Simulation summary

Compound; System; Functional; Average distance between the defect P and its 4 neighbouring Zn atoms in a supercell of 64 lattice sites sampled at a single k-point [Å]
cubic zinc telluride; P–vacancy complex (P_Te–v_Te), charge +1, Cs symmetry; RPBE at r2SCAN's lattice; 2.317